Calculated properties

We ran DFT-r2SCAN on cleavage on the (100) plane of SiC (space group F-43m) (cut between atomic planes 1.09 Å apart, with Si outermost on one side and C on the other) (remark: may depend on the slab's thickness) and found that its maximum local magnetic moment at large rigid separation is 0.57 Bohr magnetons.

When a free-standing [100] NW (diameter 1.47 nm) of cubic intermetallic OsAl (space group Pm-3m, no. 221) (modeled as a periodic Al19Os19 cell of 38 atoms) is calculated with DFT-r2SCAN (remark: magnetic here, unlike the bulk, perhaps spuriously; functionals differ widely on its moments), the highest atom-resolved magnetic moment is 0.62 Bohr magnetons, the minimum atomic magnetic moment m_min (negative when opposite to the largest moment) is -0.26 Bohr magnetons and the sum of local magnetic moments per 38-atom cell is 1.72 Bohr magnetons.

When a free-standing (111) slab, 1.85 nm thick, of tetragonal intermetallic TiAl (space group P4/mmm, no. 123) (hkl in the 4-atom cell basis, number of atomic layers = 8) is calculated with RPBE on rescaled r²SCAN geometries (remark: a lower magnetic state may have been missed; functionals differ widely on its moments), the highest atom-resolved magnetic moment is 0.92 Bohr magnetons, the minimum atomic magnetic moment m_min (negative when opposite to the largest moment) is -0.08 Bohr magnetons and the sum of local magnetic moments per 16-atom cell is 2.06 Bohr magnetons.

When decohesion between adjacent (0001) planes in hexagonal Ti2AlC (titanium aluminum carbide) (space group P63/mmc, no. 194) (Mₙ₊₁AXₙ structure, interlayer cut at an interplanar distance of 2.28 Å, with Ti and Al terminations on the two faces) is calculated with DFT-r2SCAN (remark: r2SCAN probably overstates the clean faces' magnetism), the max. atomic magnetic moment (rigid opening displacement δ = 1.4 Å) is 0.42 Bohr magnetons, the max. atomic magnetic moment (rigid opening displacement δ = 1.9 Å) is 0.50 Bohr magnetons, the max. atomic magnetic moment (rigid opening displacement δ = 2.6 Å) is 0.53 Bohr magnetons, the max. atomic magnetic moment (rigid opening displacement δ = 3.6 Å) is 0.53 Bohr magnetons and the maximum local magnetic moment at large rigid separation is 0.52 Bohr magnetons.

When a free-standing 0.47 nm thick (110) film of TaC (space group Fm-3m) (3 atomic layers) is calculated with RPBE on rescaled r²SCAN geometries, the highest atom-resolved magnetic moment is 0.18 Bohr magnetons, the minimum atomic magnetic moment m_min (negative when opposite to the largest moment) is -0.02 Bohr magnetons and the sum of local magnetic moments per 6-atom cell is 0.32 Bohr magnetons.

When a free-standing 1.52 nm diameter [100] nanowire of ScAl (space group Pm-3m) (32 atoms per repeat, as Al16Sc16) is calculated with DFT-r2SCAN (remark: magnetic here, unlike the bulk, perhaps spuriously), the highest atom-resolved magnetic moment is 0.23 Bohr magnetons, the minimum atomic magnetic moment m_min (negative when opposite to the largest moment) is -0.02 Bohr magnetons and the sum of local magnetic moments per 32-atom cell is 0.84 Bohr magnetons.

We ran DFT-r2SCAN on cleavage along a (111) plane doped with Ni at Rh sites in cubic Rh (space group Fm-3m, no. 225) (4.0 Ni atoms/nm² (1 per 4 primitive surface cells), charge-neutral supercell, cleaved between atomic layers 2.19 Å apart) (remark: r2SCAN probably overstates the clean faces' magnetism) and found that its maximum local magnetic moment at large rigid separation is 1.14 Bohr magnetons.

We ran DFT-r2SCAN on decohesion between adjacent (111) planes in cubic HfN (hafnium nitride) (space group Fm-3m, no. 225) (cleavage between adjacent N and Hf planes spaced 1.31 Å apart) (remark: r2SCAN probably overstates the clean faces' magnetism) and found that its max. atomic magnetic moment (rigid opening displacement δ = 2.6 Å) is 0.45 Bohr magnetons, its max. atomic magnetic moment (rigid opening displacement δ = 3.6 Å) is 0.41 Bohr magnetons and its maximum local magnetic moment at large rigid separation is 0.35 Bohr magnetons.

We ran PBEsol on rescaled r²SCAN geometries on a free-standing [110] NW (diameter 0.59 nm) of cubic TaN (tantalum nitride) (space group Fm-3m, no. 225) (modeled as a periodic Ta4N4 cell of 8 atoms) and found that its highest atom-resolved magnetic moment is 0.29 Bohr magnetons, its minimum atomic magnetic moment m_min (negative when opposite to the largest moment) is -0.29 Bohr magnetons and its sum of local magnetic moments per 8-atom cell is 0.00 Bohr magnetons.

We ran DFT-PBEsol on a free-standing [111] NW (diameter 0.47 nm) of cubic Ni (space group Fm-3m, no. 225) (10 atoms per unit cell) (remark: a lower magnetic state may have been missed) and found that its highest atom-resolved magnetic moment is 0.84 Bohr magnetons, its minimum atomic magnetic moment m_min (negative when opposite to the largest moment) is 0.76 Bohr magnetons and its sum of local magnetic moments per 10-atom cell is 8.06 Bohr magnetons.

We ran RPBE on rescaled r²SCAN geometries on a free-standing [2-1-10] NW (diameter 0.58 nm) of trigonal Ta2N (tantalum nitride) (space group P-3m1, no. 164) (modeled as a periodic Ta4N2 cell of 6 atoms) and found that its highest atom-resolved magnetic moment is 0.56 Bohr magnetons, its minimum atomic magnetic moment m_min (negative when opposite to the largest moment) is 0.00 Bohr magnetons and its sum of local magnetic moments per 6-atom cell is 1.24 Bohr magnetons.